DFT results

transition-state theory on ωB97M-V//r²SCAN+rVV10 gives the reaction C3H7Cl2Si* + H2 → C3H8Cl2Si + H* at a full inhibitor layer of trichloro(propyl)silane (bound by Si(nPr)Cl3 + H* → SiC3H7Cl2* + HCl; 2.6 per nm²) on amorphous Si3N4 with surface densities of 4.3 NH2 and 4.3 NH per nm² (A = 1.16 nm², P = 10 Pa) (remark: r2SCAN+rVV10 missed its lab check on layers' densities and losses; a higher saddle may lie on the way; its edge-sharing tetrahedra may be unusually reactive; one patch of a glass that a learned potential made; the loss may only thin the layer; the slab has a lower form) a common logarithm of the net per-site reaction rate in s⁻¹ at 150 °C, competition from other reactions ignored of -23.7, a common logarithm of the net per-site reaction rate in s⁻¹ at 250 °C, competition from other reactions ignored of -18.7, a common logarithm of the net per-site reaction rate in s⁻¹ at 350 °C, competition from other reactions ignored of -15.3 and a common logarithm of the net per-site reaction rate in s⁻¹ at 450 °C, competition from other reactions ignored of -12.9.

B2GP-PLYP-D3(BJ)//ωB97X-D3(BJ) gives the gas-phase dissociative electron attachment e⁻ + Mo(CO)5(CNMe) → Mo(CO)5 + CNMe⁻ (as loosely held pieces) (CNMe: methyl isocyanide) (remark: not checked against measurements) a thermodynamic threshold (T = 0 K) of 2.18 eV.